Computed values

formula	theory	remark	reaction enthalpy at 298 K [kJ mol⁻¹]
gas-phase reaction SiI3OCH(CH3)2 → SiI2OCH(CH3)2 + I	optB88-vdW//PBE0-D3(BJ)	not checked against measurements	268.6